Simulation summary

| crystal | system | theory | remark | mean bond length in cation layer 7 (counted from the polarization's positive face) [Å] | mean bond length in cation layer 8 (counted from the polarization's positive face) [Å] |
|---|---|---|---|---|---|
| polar o-phase (Pca21) Hf0.5Zr0.5O2 (011) film with 8 layers of metal ions and vacuum on both sides | polar axis c, Hf and Zr in alternate planes, with 1 × (O replaced by NH) on each face per 37 Å² cell | r²SCAN+rVV10 | not checked against measurements; it may have no barrier to the lower form; only metastable | 2.147 | 2.092 |